DFT results

When the band of the antisymmetric C-H stretch of CH2 bonded to C and O (mixed with the antisymmetric C-H stretch of CH3 bonded to C; one mode per cell) at the reacting site after the step O-H* + SiMe3(OEt) → O-SiMe2(OEt)* + CH4 on amorphous SiO₂ with a surface OH density of 4.1 nm⁻² (slab model with a cell area of 1.5 nm²) is calculated with r2SCAN+rVV10 (remark: such values missed their lab check in r2SCAN+rVV10; one small patch, and a learned potential made the glass; the product may have lower forms), the harmonic wavenumber is 3082 cm-1, the anharmonic wavenumber (Morse estimate) is 2955 cm-1 and the harmonic wavenumber with D in place of H is 2284 cm-1.
When the cleavage of the Sc–N bond by HF in water for the ScF₂(H₂O)-NHSc(OH)₂(H₂O) cluster model of ScN (3 extra explicit H2O, [etchant] = 1 M, incoming ligand coordinates to the metal first) is calculated with r2SCAN-D4/SMD//B3LYP-D4 (remark: this method missed its lab check; includes the metal's uptake of water; the metal may hold too few waters; forms with a further bridge, which can be much lower, were left out), the Gibbs energy of the reactant complex relative to the separated reactants (25 °C) is -96.2 kJ/mol, the Gibbs energy of the first transition state relative to the separated reactants (Sc-F forms, 25 °C) is -76.6 kJ/mol, the Gibbs energy of the intermediate relative to the separated reactants (with the bond whole and a new group other than water on the metal, 25 °C) is -123.9 kJ/mol, the Gibbs energy of the second transition state relative to the separated reactants (Sc-N breaks and H transfer, 25 °C) is -82.0 kJ/mol and the Gibbs energy of the product complex relative to the separated reactants (25 °C) is -185.3 kJ/mol.
We ran PBEsol on rescaled r2SCAN geometries on the point defect Clᵢ in Nb₂N (space group P3̄1m) (minimum-energy position, for HCl decomposing to dissolved Cl and free H₂) (remark: not checked against measurements; the lowest interstitial has a host atom off its site, which may take a high barrier to reach; in the undisturbed crystal it would dissolve less, bind to vacancies more strongly and perhaps move faster) and found that its solution energy (without zero-point energy) is 4.34 eV and its solution energy (with zero-point energy from r2SCAN) is 4.35 eV.
When wurtzite ZnO doped with 25% Ca on the cation sites ((0001) thin film, in-plane biaxial strain +3%, one Zn₃₆Ca₁₂O₄₈ quasirandom supercell, homogeneous ferroelectric switching along the path through the planar h-BN-like configuration) is calculated with GGA-PBEsol (remark: not checked against measurements), the switching barrier is 72.0 meV per formula unit, the energy of the reversed state relative to the start, with the dopants left in place is 2.8 meV per formula unit and the spontaneous polarization (half the charge switched along c) is 56.2 μC/cm².
We ran RPBE on phosphorus diffusion along the CSL heterointerface of Ru(0001) and N-terminated TiN(111) (16:13 heterointerface supercell, azimuthal angle 13.9°, misfit strain of 0.3% and 0.3% accommodated in TiN) (remark: the same calculation in r2SCAN missed its lab check; an idealized interface) and found that its segregation energy from its most stable site in bulk Ru (negative if bound) is -0.83 eV.
When an O atom (bonded to 3 In and 1 Ga; 2.65 Å from the defect) at interstitial H (charge +1; as a hydroxyl; nearest metals Ga at 2.4 Å, In at 2.5 Å, In at 2.8 Å, In at 2.9 Å and In at 3.0 Å) in a-InGaZnO (In:Ga:Zn = 3:2:1) is calculated with LAK on r2SCAN geometries (remark: such values missed their lab check; a learned potential made the glass), the quadrupole coupling C_Q of ¹⁷O is -2.67 MHz.
When Cl trapped at a vacancy of Hf in HfC (space group Fm-3m) (Cl next to 5 Hf and 5 C, host C displaced off the lattice sites) is calculated with r2SCAN+rVV10 on rescaled r2SCAN geometries (remark: not checked against measurements; the lone vacancy reconstructs, with host C displaced off the lattice sites), the binding energy of interstitial Cl to the vacancy (positive if they attract, without zero-point energy) is 6.57 eV and the binding energy of interstitial Cl to the vacancy (positive if they attract, with zero-point energy from r2SCAN) is 6.58 eV.
When a Hᵢ-Ca(Al) pair in wurtzite AlN (space group P6₃mc) (charge +1, spin 1/2, about C1 symmetry, nucleus: N with 3 Al at 1.90 to 1.94 Å and 1 Ca at 2.24 Å, with the most spin) is calculated with HSE06 hybrid DFT, the principal ¹⁴N hyperfine value (smallest in size) is -12.9 MHz, the principal ¹⁴N hyperfine value (middle in size) is -13.0 MHz, the principal ¹⁴N hyperfine value (largest in size) is 94.4 MHz and the core-polarization part of the isotropic ¹⁴N hyperfine coupling is -35.5 MHz.